Calculated properties

1. amorphous InGaZnO₄ quenched at 270 K/ps, O atom (of a hydroxyl; neighbours Zn at 2.09 Å (which has 4 O), In at 2.18 Å (5 O), In at 2.23 Å (5 O); H at 1.027 Å; 1.03 Å from the defect) at interstitial H (charge +1; as a hydroxyl; nearest metals In at 2.4 Å, In at 2.6 Å, Zn at 2.8 Å, Zn at 2.8 Å and Ga at 2.8 Å), 1 eV broadening, energy scale calibrated to ZnO's measured peak: LAK with a full core hole on r2SCAN geometries (remark: such values missed their lab check; a learned potential made the glass) O K-edge XANES onset energy at σ = 0.25 Mb 532.89 eV, O K-edge XAS intensity-weighted average energy (IWAE, 528–548 eV) 539.53 eV, E_peak (O K-edge XAS, peak 1 of 4) 533.8 eV, hν at the 2nd of 4 O K-edge absorption maxima 535.0 eV, photon energy at the 3rd of 4 O K-edge absorption maxima 540.5 eV, location of the 4th of 4 maxima in the O K-edge absorption cross-section 546.2 eV